At the HSE06 level, Li12Bi3Sb (Imm2) (remark: doubtful: it includes the strain energy of another functional's geometry) shows an energy of mixing from Li3Bi and Li3Sb in the P63/mmc structure of 0.880 meV/atom.